With transition-state theory on optB88-vdW//r²SCAN+rVV10, we obtain for tetrakis(dimethylamido)hafnium adsorbed on a full inhibitor layer of 2,2,6,6-tetramethyl-3,5-heptanedione (enol) (bound by Hthd → C11H19O2* + ½ H2; 1.3 per nm²), less one molecule per cell, on bare (111) face of copper (cell footprint 1.48 nm²) (remark: not checked against measurements; with estimated vibrations) an Arrhenius activation energy of molecular desorption at 250 °C of 1.66 eV, a 150 °C rate constant for desorption as the intact molecule, as log10(k/s⁻¹) of 2.4, a 250 °C rate constant for desorption as the intact molecule, as log10(k/s⁻¹) of 6.3 and a 350 °C rate constant for desorption as the intact molecule, as log10(k/s⁻¹) of 8.8.
Calculations on (cyclopentadienyl)tris(dimethylamido)hafnium adsorbed on a full inhibitor layer of trimethoxy(phenyl)silane (bound by SiPh(OMe)3 + H* → SiC8H11O2* + CH4O; 2.1 per nm²) on non-crystalline SiO2 with 4.1 surface OH groups per square nanometer (cell footprint 1.45 nm²) with transition-state theory on ωB97M-V//r²SCAN+rVV10 (remark: not checked against measurements; one patch of a glass that a learned potential made; the slab has a lower form; with estimated vibrations) yield an Arrhenius activation energy of molecular desorption at 250 °C of 0.76 eV, a 150 °C rate constant for desorption as the intact molecule, as log10(k/s⁻¹) of 10.0, a 250 °C rate constant for desorption as the intact molecule, as log10(k/s⁻¹) of 11.8 and a 350 °C rate constant for desorption as the intact molecule, as log10(k/s⁻¹) of 12.9.
With transition-state theory on optB88-vdW//r²SCAN+rVV10, we obtain for isopropoxodimethylaluminium adsorbed on a full inhibitor layer of (dimethylamino)trimethylsilane (bound by SiMe3(NMe2) → SiC5H14N* + ½ H2; 1.9 per nm²) on bare (0001) face of ruthenium (cell footprint 1.57 nm²) (remark: not checked against measurements; the inhibitors move aside, over an unknown barrier; with estimated vibrations) an Arrhenius activation energy of molecular desorption at 250 °C of 1.13 eV, a 150 °C rate constant for desorption as the intact molecule, as log10(k/s⁻¹) of 6.1, a 250 °C rate constant for desorption as the intact molecule, as log10(k/s⁻¹) of 8.7 and a 350 °C rate constant for desorption as the intact molecule, as log10(k/s⁻¹) of 10.5.
Calculations on MoCl5 adsorbed on a full inhibitor layer of butylamine (bound by BuNH2 → C4H10N* + ½ H2; 5.9 per nm²), less one molecule per cell, on bare (110) face of molybdenum (cell footprint 1.54 nm²) with transition-state theory on rev-vdW-DF2//r²SCAN+rVV10 (remark: not checked against measurements; it binds more strongly between the inhibitors; the adsorbed precursor is ionized, so this holds only at about one per cell; with estimated vibrations) yield an Arrhenius activation energy of molecular desorption at 400 °C of 1.43 eV, a 250 °C rate constant for desorption as the intact molecule, as log10(k/s⁻¹) of 3.0, a 400 °C rate constant for desorption as the intact molecule, as log10(k/s⁻¹) of 6.1 and a 550 °C rate constant for desorption as the intact molecule, as log10(k/s⁻¹) of 8.1.
Calculations on tetrakis(tert-butoxo)hafnium adsorbed on a full inhibitor layer of (dimethylamino)trimethylsilane (bound by SiMe3(NMe2) + H* → SiC3H9* + C2H7N; 2.5 per nm²), less one molecule per cell, on amorphous HfO2 with 6.7 OH per nm² (1.19 nm² cell) with transition-state theory on ωB97M-V//r²SCAN+rVV10 (remark: not checked against measurements; crowded by its periodic images; one patch of a glass that a learned potential made; with estimated vibrations) yield an Arrhenius activation energy of molecular desorption at 250 °C of 1.31 eV, a 150 °C rate constant for desorption as the intact molecule, as log10(k/s⁻¹) of 5.2, a 250 °C rate constant for desorption as the intact molecule, as log10(k/s⁻¹) of 8.2 and a 350 °C rate constant for desorption as the intact molecule, as log10(k/s⁻¹) of 10.2.
Calculations on Mo(C6H6)2 adsorbed on a full inhibitor layer of bis(dimethylamino)dimethylsilane (bound by SiMe2(NMe2)2 → SiC4H12N* + C2H6N*; 1.3 per nm²), less one molecule per cell, on bare (110) face of tungsten (cell footprint 1.48 nm²) with transition-state theory on rev-vdW-DF2//r²SCAN+rVV10 (remark: not checked against measurements; a structure isn't fully relaxed; with estimated vibrations) yield an Arrhenius activation energy of molecular desorption at 250 °C of 3.73 eV, a 150 °C rate constant for desorption as the intact molecule, as log10(k/s⁻¹) of -26.9, a 250 °C rate constant for desorption as the intact molecule, as log10(k/s⁻¹) of -18.4 and a 350 °C rate constant for desorption as the intact molecule, as log10(k/s⁻¹) of -12.6.
With transition-state theory on HSE06-D3(BJ)//r²SCAN+rVV10, we obtain for MoO2Br2 adsorbed on a full inhibitor layer of aniline (bound by aniline + OH* → C6H6N* + H2O; 4.5 per nm²), less one molecule per cell, on amorphous Al2O3 with 7.2 OH per nm² (1.11 nm² cell) (remark: not checked against measurements; one patch of a glass that a learned potential made; the slab has a lower form; with estimated vibrations) an Arrhenius activation energy of molecular desorption at 400 °C of 0.91 eV, a 250 °C rate constant for desorption as the intact molecule, as log10(k/s⁻¹) of 9.2, a 400 °C rate constant for desorption as the intact molecule, as log10(k/s⁻¹) of 11.2 and a 550 °C rate constant for desorption as the intact molecule, as log10(k/s⁻¹) of 12.4.
With transition-state theory on optB88-vdW//r²SCAN+rVV10, we obtain for ethanethiol adsorbed on amorphous Si3N4 with surface densities of 4.3 NH2 and 4.3 NH per nm² (cell footprint 1.16 nm²) (remark: not checked against measurements; one patch of a glass that a learned potential made; the slab has a lower form) an Arrhenius activation energy of molecular desorption at 250 °C of 0.64 eV, a 150 °C rate constant for desorption as the intact molecule, as log10(k/s⁻¹) of 8.9, a 250 °C rate constant for desorption as the intact molecule, as log10(k/s⁻¹) of 10.3, a 350 °C rate constant for desorption as the intact molecule, as log10(k/s⁻¹) of 11.3 and a 450 °C rate constant for desorption as the intact molecule, as log10(k/s⁻¹) of 12.0.
With transition-state theory on r²SCAN+rVV10, we obtain for (benzene)(1,3-cyclohexadiene)ruthenium adsorbed on a full inhibitor layer of aniline (bound by aniline → C6H6N* + ½ H2; 4.5 per nm²), less one molecule per cell, on TiN(100) (clean surface) (cell footprint 1.78 nm²) (remark: not checked against measurements; its electronic state is in doubt; with estimated vibrations) an Arrhenius activation energy of molecular desorption at 250 °C of 0.57 eV, a log10(A_des / s⁻¹) for molecular desorption at 250 °C of 17.9, a 150 °C rate constant for desorption as the intact molecule, as log10(k/s⁻¹) of 11.2 and a 250 °C rate constant for desorption as the intact molecule, as log10(k/s⁻¹) of 12.5.